[HSE06] tetragonal CaMg2Cu4 (I4/mmm, #139): density of states within about 0.2 eV of the Fermi energy = 0.282 states/eV per atom
[DD-RSH-CAM] monoclinic caesium tetraiodocadmate (Cs2CdI4) (P2_1/m, #11): calculated largest eigenvalue gap in the neighborhood of the Fermi level = 5.506 eV, calculated energy gap between occupied and unoccupied states = 5.506 eV
[DD-PBE0] Ca4PAsBr2 (P2/m), neutral He interstitial, 32-atom cell: calculated largest eigenvalue gap in the neighborhood of the Fermi level = 2.465 eV, calculated energy gap between occupied and unoccupied states = 2.465 eV
[rVV10] monoclinic Ta4MoSe10 (Cm, #8), neutral missing Se atom (site 1 of 10), 45-atom supercell (remark: doubtful: it relaxed to a cell whose proportions differ from the given one's by over 8%): density of states within about 0.4 eV of the Fermi energy = 0.504 states/eV per atom